Calculated properties

substitutional Hf on the Pd site in amorphous Pd80Si20, averaged over sites / r²SCAN (remark: this method missed its lab check; a learned potential made the glass; some hops differ from the host atom's; sites were chosen for an easy hop of the host's atom) / Ea(vacancy hop) − Ea(Pd self-hop), from barrier difference minus vacancy binding 0.11 eV